{"formula": "gaseous WO2H(OiPr)⁻", "case": "doublet, anion of: hydrido(isopropoxo)dioxotungsten", "xc": "ωB97X-D3(BJ)", "Hirshfeld spin population on the lone H on the central W": 0.04, "Hirshfeld spin population on the isopropoxo ligand": 0.11}